First-principles data

[DFT-HSE06] Nb2TaVGe4Sb4 (space group I4mm) (remark: doubtful: it includes the strain energy of another functional's geometry): NbVGe2Sb2–NbTaGe2Sb2 mixing energy (P4mm endmembers as reference) = 6.518 meV per atom
[HSE12] Rb2S4ScY, film with its surfaces parallel to the (11-20) planes, about 8 Å thick, with K for the outermost Rb: electron affinity = 1.77 eV
[GFN1-xTB (tight binding)] NbMo3S8, neutral Mo vacancy (site 3 of 3) in a sheet, 36-atom cell: DOS within ~0.4 eV of EF = 0.567 states/eV per atom
[DFT-PBEsol] tetragonal Mn4NbP2 (space group No. 136), (001) surface plane, 9.0 Å film: work function Φ = 4.56 eV
[DFT-HSE06] tetragonal ordered In0.5Ga0.5Sn (space group No. 123), zinc-on-gallium substitution (Zn_Ga), 1 in 8 (remark: doubtful: the k-mesh, or the interpolation on it, may be too coarse): substitution energy = 0.62 eV
[DFT-r2SCAN] tetragonal Ca2Mg3Y (space group No. 123), zinc-on-magnesium substitution (Zn_Mg) (14-fold site), 1 in 12: cell length a = 3.844 angstrom, cell parameter along the c axis = 11.99 angstrom, doped-site bond distance d_avg, averaged over the 14 nearest neighbours = 3.521 angstrom, change in average atomic volume = -1.869 %
[DFT-PBEsol] Ir2P2Y, film with its surfaces parallel to the (100) planes, about 8 Å thick (on the ordered crystal's own axes), with Co for the outermost Ir: mean nearest-neighbour distance = 2.403 angstrom, thickness d from the bottommost to the topmost atom = 6.489 angstrom, nearest-neighbour separation between a substitutional atom and the host film = 2.126 angstrom
[DFT-r2SCAN] Ca4Zr3TaN8 (space group R-3m), W substituting for Zr, 1 in 6: substitution energy = 3.93 eV
[DFT-r2SCAN] tetragonal Co3Mn4Ni (space group No. 139), (100) surface plane, 4.0 Å film (remark: doubtful): spin polarization near the Fermi level = -36.10 %
[HSE12] Ti2Pt3 (space group Cmcm), (001) surface, 9.2 Å film (remark: doubtful: it includes the strain energy of another functional's geometry): specific surface energy = 1.76 J/m2
[DFT-PBEsol] MnCo4 (space group I4/m), (110) surface, 11.6 Å film (remark: doubtful): DOS within ~0.2 eV of EF = 1.445 states/eV per atom, spin polarization near the Fermi level = -25.80 %, maximum local spin moment = 2.289 μB
[r²SCAN+D3(BJ)-ATM+SOC] ζ-Nb2O5, vanadium-on-niobium substitution, 5% V: calculated max. energy gap near EF = 2.570 eV, calculated energy gap between occupied and unoccupied states = 2.570 eV; vs expt.: undoped Nb2O5 (U3O8 type): band gap 3.3 eV
[DFT-HSE06] orthorhombic ordered In0.625Al0.375As (space group No. 16), neutral missing aluminum atom (v_Al) (site 2 of 2), 32-atom cell, from the pure elements (remark: doubtful: it includes the strain energy of another functional's geometry): energy of formation = 4.85 eV
[LDA (VWN)] rhombohedral MoPd2 (space group No. 166), (0001) surface plane, 20.2 Å film: DOS within ~0.2 eV of EF = 1.103 states/eV per atom
[DFT-PBEsol] RuCoCuAl (space group F-43m), (110) surface, 6.1 Å film (remark: doubtful: the cell's symmetry or starting geometry may have kept it from a lower structure): specific surface energy = 2.26 J/m2
[DFT-r2SCAN] Zn2In2S5, neutral Zn vacancy (site 2 of 2) in a sheet, 36-atom cell (remark: doubtful: the moment doesn't fit the electron count, so bands are partly filled on this k-mesh): net magnetic moment of the simulation cell (spin only) = 1.556 μB, maximum local spin moment = 0.453 μB